{"compound": "Ag at the Ru/TiN coincidence phase boundary, (0001) plane of Ru against the Ti-terminated (111) plane of TiN", "system": "interfacial solute density of one atom per 1.01 nm², 16:13 surface cells in coincidence at 13.9°, TiN side strained by 0.3% and 0.3%", "method": "PBEsol", "remark": "the same calculation in r2SCAN missed its lab check; an idealized interface, with no sites tried inside the TiN; the conductor would break within itself first", "change in ideal work of separation per segregant atom, Rice-Wang thermodynamic model, segregant on the TiN fracture surface (negative if embrittling) [eV]": -1.30}
{"compound": "amorphous In-Ga-Zn oxide (In:Ga:Zn = 3:2:1)", "system": "O atom (neighbours Zn at 1.89 Å (which has 4 O), In at 2.02 Å (4 O), In at 2.11 Å (5 O); 3.56 Å from the defect) at an O vacancy holding one H (charge +1; as H on metal; the missing O was bonded to 1 In, 2 Ga and 1 Zn; nearest metals Ga at 1.8 Å, In at 2.0 Å, Ga at 2.6 Å, Zn at 3.1 Å and Ga at 3.2 Å)", "method": "r²SCAN", "remark": "not checked against measurements; a learned potential made the glass; without the cell's charged background, about 0.2 eV higher per unit of positive charge; with the core hole its sign may differ", "initial-state chemical shift of the O 1s binding energy from its mean in the defect-free film [eV]": 0.13, "ΔEB(O 1s, initial state) with respect to the same site in the defect-free cell [eV]": 0.34}
{"compound": "a single Zr adatom on Ir(100)", "method": "r2SCAN+rVV10", "remark": "this method missed its lab check on metal adatoms", "energy change on adsorbing an isolated atom on the surface (negative if bound) [eV]": -8.715}
{"compound": "a-GeSe", "system": "one H2O molecule, single-cell bottleneck, center-to-nearest-atom distance 2.07 Å in the pristine glass, closest approach 2.00 Å between H and Se", "method": "r2SCAN+rVV10", "remark": "not checked against measurements; a learned potential made the glass; bonds of the glass change; what the saddle joins is unconfirmed; the barrier is only a lower bound for its path; a lower path may be missing", "bottleneck energy of the easiest permeation path through the glass, relative to the permeant in vacuum [eV]": 0.92, "bottleneck energy of the easiest diffusion path through the glass, relative to the most stable site [eV]": 1.41, "zero-point energy correction to the permeation barrier [eV]": 0.05}
{"compound": "m-hafnia", "system": "C-vacancy pair (C_O–Vac_O), on O bonded to 4 Hf at 2.20 Å on average and O bonded to 3 Hf at 2.08 Å on average, magnetization 0 μB per cell at charge 0 and 1 μB per cell at charge -1", "method": "r2SCAN + one-dimensional multiphonon theory with HSE06 coupling", "remark": "other routes probably dominate; such values missed their lab check badly, and real capture can be far faster", "direct MPE electron capture cross section at 300 K (initial charge 0) [cm²]": 3.7e-16}
{"compound": "Ru(0001) without adsorbates", "system": "one impact of a neutral 75 eV Ar atom, launched straight down at a 0 K slab, toward a spot 0.1 Å from the highest Ru atom, on a line 0.10 Å from a top Ru and 1.48 Å from another Ru 2.0 Å below the top", "method": "r2SCAN molecular dynamics", "remark": "not checked against measurements; not converged with the k-mesh; one trajectory, not a mean", "count of broken slab bonds among the remaining atoms after relaxation": 16, "new-bond count of the slab between retained atoms, after relaxing": 10}
{"compound": "clean Al(111) single-crystal surface", "system": "ordered monolayer of the sulfonic acid C8H18O3S (R-SO3H → RSO3* + ½ H2, R = octyl), coverage 3.63 molecules nm⁻², 1 per surface cell", "method": "r2SCAN+rVV10 on rev-vdW-DF2 geometries", "remark": "not checked against measurements; a thicker slab binds a little more weakly", "SAM formation energy per molecule vs the unfunctionalized surface and gas-phase precursor (negative if exothermic) [eV]": -2.75}
{"compound": "bixbyite In2O3", "space_group": "Ia-3", "system": "Ti on In's site next to Zn on In's site, in its lowest form at each charge", "method": "DD-r2SCAN", "remark": "not checked against measurements", "lowest principal value of the force dipole tensor at defect charge q = 0 (positive when it dilates the crystal) [eV]": -15.0, "intermediate eigenvalue of the elastic dipole tensor in charge state 0 (positive for lattice expansion) [eV]": -10.0, "largest principal value of the elastic dipole tensor in charge state 0 (positive for lattice expansion) [eV]": -9.6}
{"compound": "bare rutile GeO2(110)", "system": "ordered monolayer of the amine C18H39N (R-NH2 → RNH2*, R = octadecyl), coverage 2.8 molecules nm⁻², 1 per surface cell", "method": "rev-vdW-DF2", "remark": "sensitive to the slab's thickness", "number of gauche defects in the chains [per cell]": 0, "average number of molecule–surface bonds [per molecule]": 1, "molecule–substrate bond length d(N–Ge) [angstrom]": 2.10}
{"compound": "molybdenum disulphide", "system": "knocked-on molybdenum atom, 2H polytype, 6-fold S-coordinated, 150-atom supercell at 0 K, r2SCAN+rVV10 lattice constants, recoil along [-1 0.5 0.5 0.29], 24° from the nearest bond direction, impact parameter 1.0 Å to the S atom 2.2 Å ahead, single trajectory at a 20.6 eV recoil", "method": "r²SCAN", "remark": "not checked against measurements; run without spin, though a magnetic state lies lower", "total formation energy of the relaxed residual defects [eV]": 8.67}
{"compound": "α-Al2O3", "space_group": "R-3c", "system": "interstitial W, charge +2, spin 1, about S6 symmetry, nucleus: Al with 6 O at 1.82 to 2.00 Å, 3.71 Å from the atom with the most spin, mean of 6 alike", "method": "HSE06", "remark": "the isotropic part lacks core polarization", "smallest-magnitude principal value of the ²⁷Al hyperfine tensor [MHz]": 3.79, "intermediate-magnitude principal component of A(²⁷Al) [MHz]": 3.82, "largest-magnitude principal value of the ²⁷Al hyperfine tensor [MHz]": 5.58}
{"compound": "Al2O3 layer on the (001) surface of silicon", "system": "O vacancy (charge +2; 4.3 Å into the amorphous Al2O3 from the interface; nearest its centre are O at 1.4 Å, Al at 1.9 Å and Al at 2.0 Å) in a stack", "method": "PBEsol on HSE06 geometries", "remark": "atoms' shifts narrowly missed their lab check; one small model of the interface; includes a wider rearrangement of the stack; an unsure alignment", "defect-induced O 1s BE shift in the initial-state approximation (one atom, 1.4 Å from the defect center) [eV]": 0.85, "defect-induced Al 2p BE shift in the initial-state approximation (one atom, 1.9 Å from the defect center) [eV]": 0.82, "defect-induced Al 2p BE shift in the initial-state approximation (one atom, 2.0 Å from the defect center) [eV]": 0.20, "defect-induced O 1s BE shift in the initial-state approximation (one atom, 2.3 Å from the defect center) [eV]": 0.74, "defect-induced O 1s BE shift in the initial-state approximation (one atom, 2.4 Å from the defect center) [eV]": 0.60, "defect-induced O 1s BE shift in the initial-state approximation (one atom, 2.6 Å from the defect center) [eV]": 0.63}